| Crystal | Symmetry | Case | Theory | Remark | Result | expt. |
|---|---|---|---|---|---|---|
| Ba15Ru3O19 | Pmmm | - | DFT-r2SCAN | the magnetic order is undecided | maximum local moment m_max 1.34 μ_B; net magnetization 0.10 T; magnitude of the spin polarization at the Fermi level 100 %; energy by which FM order is favored over the best competing order 0.7 meV per magnetic atom | - |
| Ir2TaMo3N3 | P63mc | (0001) surface, slab: large | DFT-r2SCAN | - | r²SCAN adsorption energy of N -0.19 eV; r²SCAN adsorption energy of O 0.89 eV; E_ads(N) − E_ads(O) (r2SCAN) -1.09 eV | - |
| rhombohedral SrCa₂OHF₅ | R-3m | - | DFT-r2SCAN | - | mean atomic volume 13.6 A^3/atom | - |
| monoclinic Hf₃Bi₄S₁₂ | C2/m | - | HSE06+D3 | - | formation enthalpy -0.98 eV atom⁻¹ | - |
| monoclinic Al₃Li₃SiTe₄Se₄ | P2 | - | r2SCAN+rVV10 | - | shear modulus 16 GPa; E-modulus 41 GPa | - |
| cubic Li₁₂SiH₁₆ | I-43m | face: (1 1 0) | DFT-r2SCAN | - | {110} Wulff area fraction 0.0 % | - |
| rhombohedral Zr₁₀C₅As₆ | R-3m | - | DFT-r2SCAN | - | bulk modulus 160 GPa | - |
| hexagonal Mo₂KSbSe | P-6m2 | - | r2SCAN+rVV10 | - | mass per unit volume 4.93 g/cc; decomposition energy (negative if stable) 85 meV per atom; atomisation energy per atom 4.15 eV atom⁻¹ | - |
| tetragonal AlInS₂ | I4/mcm | - | DFT-HSE06 | - | calculated minimum direct band gap 0.71 eV; mass per unit volume 3.64 g/cc; decomposition energy (negative if stable) 71 meV per atom | - |
| ScTa2C3 | Immm | (130) surface | DFT-r2SCAN | - | work function Φ 3.62 eV | - |
| orthorhombic Al₂Si₂O₇ | Pnma | (110) surface | DFT-r2SCAN | - | surface formation energy 1.09 J/m² | - |
| triclinic Al₂Ga₃Zn₃CdCsTe₃Se₉ | P1 | (110) surface | r2SCAN+rVV10 | - | surface formation energy 0.55 J/m² | - |
| RbBa2Sr2Ca2H5S4 | Ccce | - | r2SCAN0 | - | mean atomic volume 23.2 A^3/atom | - |
| KHg4InGa4Se6S6 | P1 | (1-10) surface | DFT-r2SCAN | - | surface formation energy 0.29 J/m² | - |
| rhombohedral Ta₃GaAg₃KO₁₂ | R-3m | - | DFT-r2SCAN | - | formation enthalpy -1.96 eV atom⁻¹ | - |
| BaSr3B8S16 | P222 | - | DFT-r2SCAN | - | mass per unit volume 2.95 g/cc; decomposition energy (negative if stable) 10 meV per atom; atomisation energy per atom 4.83 eV atom⁻¹ | - |
| NaCu15ZnBe7Si8Te32 | P1 | - | r2SCANh | - | net magnetic moment μ 0.00 Bohr magnetons per atom | - |
| CdBeS2 | I-42d | - | DFT-r2SCAN | - | mass per unit volume 4.04 g/cc; decomposition energy (negative if stable) 36 meV per atom; atomisation energy per atom 3.67 eV atom⁻¹ | - |
| rhombohedral Os₃ReTa₃Lu | R-3m | - | DFT-r2SCAN | - | bulk modulus 268 GPa | - |
| trigonal TiTl₂F₆ | P-3m1 | - | DFT-PBEsol | - | mass per unit volume 6.57 g/cc; decomposition energy (negative if stable) -21 meV per atom | - |
| tetragonal Mo₇MnCa₂Sr₅NaO₃₂ | P-4 | - | r2SCAN+rVV10 | - | mass per unit volume 4.47 g/cc; decomposition energy (negative if stable) 24 meV per atom | - |
| tetragonal Au₂WTa₂ | I4/mmm | (001) surface, slab: large | RPBE | - | RPBE adsorption energy of H 0.07 eV; RPBE adsorption energy of Cl -0.57 eV; RPBE adsorption energy of H relative to that of Cl 0.65 eV | - |
| NASICON-type NaSn₂P₃O₁₂ | R-3 | - | DFT-HSE06 | - | calculated bandgap 5.93 eV | - |
| cubic Cd₆GeTe₈ | F-43m | - | r2SCAN+rVV10 | - | formation enthalpy -0.36 eV atom⁻¹ | - |
| PbO | Aem2 | - | r2SCAN+rVV10 | - | bulk modulus 31 GPa | PbO (massicot, Pbcm): bulk modulus 22.7 GPa (single crystal, isothermal, single-crystal XRD compression) |
| orthorhombic B₄ON₃F | Pnma | - | DFT-r2SCAN | - | high-frequency dielectric constant ε∞ (r2SCAN) 3.10 | - |
| cubic MnBaO₃ | - | ion: H, by: interstitial, directions: 3 | HSE06 (on a learned potential's structures, which DFT didn't relax again where its forces were small, with any size correction from that potential's own relaxations, and in HSE06's lattice) | here with no correction for the supercell's size | energy barrier for interstitial hydrogen migration in three dimensions with the HSE06 hybrid functional 0.75 eV | - |
| tetragonal InPt₂La₂ | P4/mbm | (201) surface | r2SCAN+rVV10 | - | surface formation energy 1.12 J/m² | - |
| rhombohedral Pt₄Zr₃ | R-3 | - | DFT-r2SCAN | - | mean atomic volume 18.2 A^3/atom | - |
| PbP2O7 | P-1 | - | r2SCAN+rVV10 | - | net magnetic moment μ 0.00 Bohr magnetons per atom | - |
| tetragonal ZrCaN₂ | I4₁/amd | - | DD-r2SCANH with spin-orbit coupling | - | calculated bandgap 0.95 eV | - |
| tetragonal Ag₂SrO₂ | I4₁/amd | - | DFT-r2SCAN | - | shear modulus 21 GPa; E-modulus 58 GPa | - |